DFT (r2SCAN) gives RbAg₂NbS₄(103) in No. 23 a surface energy σ of 0.2 J/m².
DFT (r2SCAN) gives tin(II) phosphite in No. 12 a net magnetization of 0.0 Bohr magnetons per atom.